* O6 Ta1 Y1 Zr1 (space group P-31c): HSE computed E_g (direct) 5.687 eV
* InSc2Al4N7 (space group R3m), -2% biaxial strain in the (0001) plane: GW (G0W0@HSE06) computed E_g (direct) 2.926 eV